Computed values

According to r²SCAN, cubic OSe3Zn4 (P-43m, no. 215) (temperature: 300, carriers: holes, doping: 19) has a p-type zT_max at 300 K for an assumed κ_lat of 0.29.